Calculations on SrZn in Pnma with r2SCAN yield a volume of 31.4 Å³/atom.
Calculations on Ag substituting for Sr in Sr2Cu3O5 in Cmmm (1 in 8) with r2SCAN yield a mean density of states in a window of roughly ±0.4 eV centred on EF of 0.266 states/eV per atom.
With CAM-B3LYP+SOC, we obtain for RaPdO2 in Cmcm a calculated largest gap near EF of 5.774 eV and a calculated E_LUMO − E_HOMO of 5.774 eV.
Calculations on the V3Ru2(110) surface in P4/mmm, No. 123 (t_film = 6.3 Å) with vdW-DF3-opt1 (remark: doubtful: it includes the strain energy of another functional's geometry) yield a specific surface energy of 2.93 J/m2.
Calculations on Pt_{Rh} (site 2 of 2) in Ru3Rh2Co7 in P3m1, No. 156 (25% Pt doping) with r2SCAN yield a mean density of states in a window of roughly ±0.4 eV centred on EF of 0.941 states/eV per atom, a spin polarisation in the vicinity of the Fermi level of -29.43 % and a highest spin moment of any atom of 2.058 μB.
Calculations on a neutral Co vacancy (site 3 of 3) in La2Co3NiSi4 in P-4m2 (30-atom cell) with r2SCAN yield a mean density of states in a window of roughly ±0.4 eV centred on EF of 0.616 states/eV per atom, a spin polarisation in the vicinity of the Fermi level of 16.62 %, a total spin magnetic moment of the cell of 7.397 μB and a highest spin moment of any atom of 1.209 μB.
With r2SCAN, we obtain for the MgY2F8(001) surface in C2/m, No. 12 (t_film = 4.3 Å) a calculated band gap of 8.10 eV.
With PBEsol, we obtain for Mg3AuZn2 in P4/mmm a mean density of states in a window of roughly ±0.2 eV centred on EF of 0.295 states/eV per atom.
Calculations on Rh5Al in Cmmm, No. 65 with r2SCAN yield a mean density of states in a window of roughly ±0.2 eV centred on EF of 1.078 states/eV per atom.
Calculations on RbK2OCl in P4/mbm, No. 127 with r2SCAN-L yield a hole effective mass (harmonic mean over directions) of 1.263 mₑ.
With LDA, we obtain for Pb_{Ta} in L12 TaRh3 in Pm-3m, No. 221 (1 of 8 replaced) a mean density of states in a window of roughly ±0.4 eV centred on EF of 0.685 states/eV per atom.
With PBEsol, we obtain for Y substituting for Gd in GdAl2Si2 in P-3m1 (1 in 6) a mean density of states in a window of roughly ±0.4 eV centred on EF of 0.638 states/eV per atom, a spin polarisation in the vicinity of the Fermi level of -50.17 %, a total spin magnetic moment of the cell of 34.93 μB and a highest spin moment of any atom of 6.963 μB.
With r2SCAN, we obtain for Mo2RhNi in Pmmm a calculated band gap of 0.00 eV.
With BEEF-vdW, we obtain for the Pb4SnS3Se2(010) surface in Cm, No. 8 (t_film = 8.4 Å) an electron affinity χ of 3.55 eV.
Calculations on Ag3TeS3 in P21/m, No. 11 with HSE06 yield a mean density of states in a window of roughly ±0.4 eV centred on EF of 0.141 states/eV per atom.
Calculations on the Ti2Co2Pd(100) surface in P4/mbm, No. 127 (t_film = 10.1 Å) with r2SCAN+rVV10 yield a vacuum work function of 4.06 eV.
Calculations on BeCdHgTe3 in Cm, No. 8 with HSE06 yield a unit-cell parameter a of 14.61 angstrom, a length of lattice vector b of 4.376 angstrom, a lattice parameter c of 6.322 angstrom, a theoretical density of 6.420 g cm⁻³, an average nearest-neighbour interatomic distance of 2.577 angstrom and a β angle of the conventional unit cell of 115.6 °.
With LDA, we obtain for Pt_{Ir} in Sr2IrCoSi2 in P-4m2, No. 115 (1 of 4 replaced) a mean density of states in a window of roughly ±0.4 eV centred on EF of 0.555 states/eV per atom.
With HSE06, we obtain for Sn_{Sb} in LaAuSb in P63/mmc, No. 194 (1 of 12 replaced) (remark: doubtful: it includes the strain energy of another functional's geometry) a substitution energy of 0.48 eV.
Calculations on the Ba2SnBi2(100) surface in Cmc21, No. 36 (t_film = 4.7 Å) with PBEsol yield an electron affinity χ of 2.86 eV.
With r2SCAN, we obtain for Pd23SiIn8 in I-4m2 a mean density of states in a window of roughly ±0.4 eV centred on EF of 0.395 states/eV per atom.
With PBEsol, we obtain for Sr3Pd3Ga2Sn in Amm2 a mean density of states in a window of roughly ±0.4 eV centred on EF of 0.480 states/eV per atom and a ΔE_mix vs. P-62m SrPdGa and P-62m SrPdSn of 3.552 meV per atom.
Calculations on In_{Ga}^{0} (4-fold site) in Sr2Mg4InGa3 in P-4m2, No. 115 (30-atom supercell) with r2SCAN-L yield a mean density of states in a window of roughly ±0.4 eV centred on EF of 0.516 states/eV per atom.
Calculations on the MnHfF6(10-10) surface in R-3, No. 148 (t_film = 8.3 Å) with PBEsol yield a specific surface energy of 0.55 J/m2.
With TM, we obtain for a (001)-oriented film of Cu2Al (thickness ≈ 8 Å, indexed as {0001} in the underlying hexagonal cell, In substituted for the outermost Al) a mean density of states in a window of roughly ±0.2 eV centred on EF of 0.361 states/eV per atom.
With HSE06+D3, we obtain for a sheet of BiInTe3 in P21/m (1 layer) an energy of cleavage of 0.14 J/m2.
With r2SCAN+D3(BJ)-ATM, we obtain for the LaAsS(010) surface in Pnma, No. 62 (t_film = 7.9 Å) (remark: doubtful: the gap is so narrow that the bands may be crossed or inverted) a calculated band gap of 0.14 eV.
With HISS, we obtain for the (311) surface of Au in Im-3m (12.2 Å film) a mean density of states in a window of roughly ±0.2 eV centred on EF of 0.222 states/eV per atom.
Calculations on Ta3V3CrGa in R3, No. 146 with r2SCAN yield an enthalpy of formation of -0.03 eV per atom.
Calculations on the In2SnTeO8(010) surface in Cmmm, No. 65 (t_film = 3.5 Å) with r2SCAN yield an E_vac − E_VBM of 6.77 eV.
Calculations on Te_{i}^{0} in MgMnTeO6 in P312, No. 149 (27-atom supercell) with r2SCAN (remark: not the ground state) yield a total spin magnetic moment of the cell of 7 μB and a highest spin moment of any atom of 2.371 μB.
Calculations on PtSTe in Cm, No. 8 with rVV10 yield an enthalpy of formation of -0.34 eV per atom.